Simulation summary

r2SCAN predicts that AlCo4Ti3 in P4/mmm has an a-axis length of 4.177 Å and a lattice parameter c of 5.897 Å.
PBEsol predicts that GeNiPt in P4/nmm has an a-axis length of 3.619 Å and a lattice parameter c of 6.145 Å.
r2SCAN gives C2MoW3 in P2/m an a-axis length of 7.041 Å, a unit-cell parameter b of 3.017 Å and a lattice parameter c of 7.062 Å.
r2SCAN gives As substituting for P (site 1 of 2) in BaGe7P12 in R-3 (1 in 24) an a-axis length of 12.76 Å, a lattice parameter c of 9.349 Å, a mean dopant-site bond length (CN = 3) of 2.399 Å and a change in average atomic volume of 0.496 %.
r2SCAN predicts that LiZn2GaO4 in I-42m has an a-axis length of 4.507 Å and a lattice parameter c of 8.872 Å.
r2SCAN+rVV10 gives the Br_Se defect (site 1 of 2) in Ge3Se2Te in P3m1 (1 out of 8) an a-axis length of 4.031 Å, a lattice parameter c of 10.60 Å, a mean dopant-site bond length (CN = 3) of 2.886 Å and a change in average atomic volume of 1.839 %.
r2SCAN gives CoNi3Si4 in R3 an a-axis length of 6.288 Å and a lattice parameter c of 7.639 Å.
r2SCAN+D3(BJ) gives GeSSe9Sn4 in Cm an a-axis length of 23.11 Å, a unit-cell parameter b of 3.769 Å, a lattice parameter c of 9.000 Å, a density ρ of 5.639 g cm⁻³, a mean NN distance of 2.635 Å and a cell angle beta (conventional cell) of 104.2 degrees.
r2SCAN predicts that the Sn_Zn defect (next to 1 Co, 2 Mg and 9 Zn) in CoMgZn11 in P-1 (1 out of 22) has an a-axis length of 5.097 Å, a unit-cell parameter b of 6.659 Å, a lattice parameter c of 6.971 Å, a mean dopant-site bond length (CN = 12) of 2.927 Å and a change in average atomic volume of 3.885 %.
r2SCAN predicts that the C_N defect (site 3 of 4) in Al3N8Sc5 in R-3m (12.5% C-doped) has an a-axis length of 3.073 Å, a lattice parameter c of 60.80 Å, a mean dopant-site bond length (CN = 6) of 2.304 Å and a change in average atomic volume of 1.499 %.
r2SCAN predicts that Cr substituting for Mo (site 1 of 2) in ZrV3Mo2N6 in P3m1 (25% Cr) has an a-axis length of 2.831 Å, a lattice parameter c of 16.41 Å, a mean dopant-site bond length (CN = 6) of 2.057 Å and a change in average atomic volume of -1.646 %.
HSE06 gives the Se_Mg defect in antifluorite magnesium methanide (3.85% Se-doped) (remark: doubtful: the cell's symmetry or starting geometry may have kept it from a lower structure) an a-axis length of 5.449 Å, a mean dopant-site bond length (CN = 4) of 2.405 Å and a change in average atomic volume of 1.929 %.